- In-Ga-Zn oxide (amorphous, 3:2:1 metal atomic ratio), O atom (bonded to 2 In and 1 Ga; 3.98 Å from the defect) at interstitial H (charge -1; as a hydroxyl; nearest metals Ga at 2.4 Å, In at 2.5 Å, In at 2.8 Å, In at 3.0 Å and In at 3.6 Å): r²SCAN (remark: such values missed their lab check; a learned potential made the glass; it may ionize in a larger cell; metals trap two of the electrons, and in HSE06 such forms are almost never as stable as charge +1) ¹⁷O quadrupole coupling constant (C_Q) 5.55 MHz, quadrupole asymmetry parameter η 0.36
- a-InGaZnO₄ (cooling rate 3 K/ps), O atom (bonded to 2 In, 1 Ga and 1 Zn; 3.57 Å from the defect) at an O vacancy with one H 2.9 Å away (charge -1; as H on metal; the missing O was bonded to 3 In; the metals nearest to the vacant site are In at 1.9 Å, In at 1.9 Å, In at 2.0 Å, Zn at 2.9 Å and Ga at 3.5 Å): r²SCAN (remark: such values missed their lab check; a learned potential made the glass; metals trap two of the electrons, and in HSE06 such forms are almost never as stable as charge +1; includes a lasting rearrangement of the glass) ¹⁷O quadrupole coupling constant (C_Q) -2.55 MHz, quadrupole asymmetry parameter η 0.33